Calculated properties

At the PBE level, rock-salt scandium antimonide (No. 225) shows a calculated bandgap of 0.00 eV.